Calculated properties

Calculations on the reaction Ru(C6H6)(chd)* → Ru(C6H6)* + chd* on Ru(10-15) (chd: 1,3-cyclohexadiene) with rev-vdW-DF2 (remark: this method puts whole depositions too far uphill) yield a ΔE of reaction with adsorbates at infinite separation of -2.12 eV.

Calculations on the surface reaction AlH(CH3)2Br(ads) + TiBr3(ads) → Al(CH3)2Br(ads) + TiHBr3(ads) on Al-terminated Al3Ti(110) with rev-vdW-DF2 (remark: this method puts whole depositions too far uphill; the program warned about an electronic state; an adsorbate has partly split) yield a ΔE of reaction with adsorbates at infinite separation of -0.24 eV.

Calculations on the reaction Si-H + HBr → Si-Br + H2 of one molecule with one Si-H bond in hydrogenated amorphous silicon carbonitride (a-SiCN:H, 39 at.% H, Si36N22C28H54 cell) (lowest of all such bonds tested) with PBE0-D3(BJ) on r2SCAN+rVV10 geometries (remark: the same calculation in r2SCAN+rVV10 missed its lab check on reaction energies; the glass is a bond-switching model) yield an energy change on reaction (starting from the free gas and the empty glass, by-product lost to the gas phase, negative if energetically favoured) of -1.20 eV.

With optB88-vdW//r2SCAN+rVV10, we obtain for the reaction Hf(OiPr)4 → Hf(OiPr)3* + OiPr* (Hf(OiPr)4 = tetraisopropoxohafnium) on Mo (110), bare (lateral cell area: 1.54 nm²) (remark: not checked against measurements) a reaction energy from the separated reactants to the adsorbed products, with the surface annealed of -3.64 eV.

With rev-vdW-DF2, we obtain for the surface reaction CHCNH2_ads → CCNH2_ads + H_ads on NiSi(111), Ni/Si termination (remark: not checked against measurements) a ΔE of reaction with adsorbates at infinite separation of 0.33 eV.

With rev-vdW-DF2 on r2SCAN+rVV10 geometries, we obtain for the reaction Si-O + H2 → Si-H + H-O of one molecule with one Si-O bond in phosphosilicate glass with one P to eight Si (modelled as Si32P4O74) (at one 1.62 Å bond picked as typical, with the attacked Si bonded to 4 O, and the leaving O to 2 Si at an angle of 137° to the bond) (remark: the same calculation in r2SCAN+rVV10 missed its lab check on reaction energies; the glass is a bond-switching model) an energy change on reaction, starting from the free gas and the gas-free glass (negative when favoured) of 0.94 eV.

Calculations on CHNH2(ads) → CHNH(ads) + H(ads) on Si-terminated tetragonal MoSi2(112) with rev-vdW-DF2 (remark: not checked against measurements; the surface itself rearranges) yield a ΔE of reaction with adsorbates at infinite separation of -0.22 eV.

With RPBE//rev-vdW-DF2, we obtain for the reaction Ir(cod)* → Ir(cyclo[CCH2CH2CHCHCH2CH2CH])* + H* on Si-terminated IrSi(011) (axes b < a < c) (cod: 1,5-cyclooctadiene) (remark: this method puts whole depositions too far uphill) a ΔE of reaction with adsorbates at infinite separation of 0.52 eV.

Calculations on SiBrCl* → SiCl* + Br* on the Si-terminated C54-TiSi2(111) surface with RPBE//rev-vdW-DF2 (remark: not checked against measurements) yield a ΔE of reaction with adsorbates at infinite separation of 0.10 eV.

Calculations on the reaction Pt(acac)2* → Pt(acac)* + acac* on Si-terminated PtSi(011) (axes b < a < c) (acac: acetylacetonate) with RPBE//rev-vdW-DF2 (remark: this method puts whole depositions too far uphill) yield a ΔE of reaction with adsorbates at infinite separation of -2.72 eV.

With rev-vdW-DF2, we obtain for HCl(a) → Cl(a) + H(a) on the Ir(111) surface predosed with oxygen to a coverage of 5.8 atoms/nm² (simulation cell of 1.03 nm² in the surface plane) (remark: not checked against measurements; an adsorbed state may be short-lived) a ΔE of reaction with adsorbates at infinite separation of -0.67 eV.

Calculations on the reaction MoCl5 → MoCl4* + Cl* at a full inhibitor layer of butylphosphonic acid (bound by BuPO3H2 → PC4H10O3* + ½ H2; 5.6 per nm²), less one molecule per cell, on clean TiN(100) (lateral cell area: 1.78 nm²) with rev-vdW-DF2//r2SCAN+rVV10 (remark: not checked against measurements; a product has no bond to the surface, and might desorb) yield a ΔE_rxn (separated reactants → adsorbed products) of -1.41 eV.